DFT results

crystal, space group, system, theory, remark, result
La3SbO7, Cmcm, holes, r2SCAN with spin–orbit coupling, -, thermopower at 600 K for a doping level of 1e+18 cm⁻³ 705 uV/K; thermopower at 600 K for a doping level of 1e+19 cm⁻³ 507 uV/K; thermopower at 600 K for a doping level of 1e+20 cm⁻³ 311 uV/K; thermopower at 600 K for a doping level of 1e+21 cm⁻³ 132 uV/K
PtCaSr3O6, "R-3c, rhombohedral", positive charge carriers (holes), HSE06 with spin–orbit coupling, "The holes are so heavy that they may hop rather than move in bands, which the calculation assumes", thermopower at 600 K for a doping level of 1e+18 cm⁻³ 779 uV/K; thermopower at 600 K for a doping level of 1e+19 cm⁻³ 581 uV/K; thermopower at 600 K for a doping level of 1e+20 cm⁻³ 382 uV/K; thermopower at 600 K for a doping level of 1e+21 cm⁻³ 180 uV/K
GaScZnO4, "R3m, rhombohedral", CB electrons, r2SCAN with spin–orbit coupling, -, thermopower at 600 K for a doping level of 1e+18 cm⁻³ -455 uV/K; thermopower at 600 K for a doping level of 1e+19 cm⁻³ -261 uV/K; thermopower at 600 K for a doping level of 1e+20 cm⁻³ -99 uV/K
LaMgAuP2, P3m1, electrons, HSE06 with spin–orbit coupling, -, thermopower at 600 K for a doping level of 1e+18 cm⁻³ -625 uV/K; thermopower at 600 K for a doping level of 1e+19 cm⁻³ -429 uV/K; thermopower at 600 K for a doping level of 1e+20 cm⁻³ -235 uV/K; thermopower at 600 K for a doping level of 1e+21 cm⁻³ -85 uV/K
H-lanthanum orthoborate, -, CB electrons, HSE06 with spin–orbit coupling, -, thermopower at 600 K for a doping level of 1e+18 cm⁻³ -704 uV/K; thermopower at 600 K for a doping level of 1e+19 cm⁻³ -505 uV/K; thermopower at 600 K for a doping level of 1e+20 cm⁻³ -308 uV/K; thermopower at 600 K for a doping level of 1e+21 cm⁻³ -120 uV/K
ordered Cd0.5Zn0.5Se, "P3m1, trigonal", positive charge carriers (holes), r2SCAN with spin–orbit coupling, -, thermopower at 600 K for a doping level of 1e+18 cm⁻³ 577 uV/K; thermopower at 600 K for a doping level of 1e+19 cm⁻³ 382 uV/K; thermopower at 600 K for a doping level of 1e+20 cm⁻³ 212 uV/K; thermopower at 600 K for a doping level of 1e+21 cm⁻³ 87 uV/K
TiInCuS4, "Imma, orthorhombic", CB electrons, HSE06 with spin–orbit coupling, -, thermopower at 600 K for a doping level of 1e+18 cm⁻³ -483 uV/K; thermopower at 600 K for a doping level of 1e+19 cm⁻³ -325 uV/K; thermopower at 600 K for a doping level of 1e+20 cm⁻³ -164 uV/K; thermopower at 600 K for a doping level of 1e+21 cm⁻³ -58 uV/K
HfIr3B4, P63/m, holes, HSE06 with spin–orbit coupling, -, thermopower at 600 K for a doping level of 1e+18 cm⁻³ 6 uV/K; thermopower at 600 K for a doping level of 1e+19 cm⁻³ 6 uV/K; thermopower at 600 K for a doping level of 1e+20 cm⁻³ 6 uV/K; thermopower at 600 K for a doping level of 1e+21 cm⁻³ -1 uV/K
tetragonal ZrOS, P4/nmm, holes, r2SCAN with spin–orbit coupling, -, thermopower at 600 K for a doping level of 1e+18 cm⁻³ 580 uV/K; thermopower at 600 K for a doping level of 1e+19 cm⁻³ 385 uV/K; thermopower at 600 K for a doping level of 1e+20 cm⁻³ 205 uV/K; thermopower at 600 K for a doping level of 1e+21 cm⁻³ 69 uV/K
Ca4SiN4, "P21/c, monoclinic", positive charge carriers (holes), r2SCAN with spin–orbit coupling, "The holes are so heavy that they may hop rather than move in bands, which the calculation assumes", thermopower at 600 K for a doping level of 1e+18 cm⁻³ 763 uV/K; thermopower at 600 K for a doping level of 1e+19 cm⁻³ 565 uV/K; thermopower at 600 K for a doping level of 1e+20 cm⁻³ 367 uV/K; thermopower at 600 K for a doping level of 1e+21 cm⁻³ 172 uV/K
NaLiSe, Pnma, holes, HSE06 with spin–orbit coupling, -, thermopower at 600 K for a doping level of 1e+18 cm⁻³ 658 uV/K; thermopower at 600 K for a doping level of 1e+19 cm⁻³ 460 uV/K; thermopower at 600 K for a doping level of 1e+20 cm⁻³ 270 uV/K; thermopower at 600 K for a doping level of 1e+21 cm⁻³ 110 uV/K
CuLa3GeS7, "P63, hexagonal", CB electrons, r2SCAN with spin–orbit coupling, -, thermopower at 600 K for a doping level of 1e+18 cm⁻³ -665 uV/K; thermopower at 600 K for a doping level of 1e+19 cm⁻³ -468 uV/K; thermopower at 600 K for a doping level of 1e+20 cm⁻³ -274 uV/K; thermopower at 600 K for a doping level of 1e+21 cm⁻³ -96 uV/K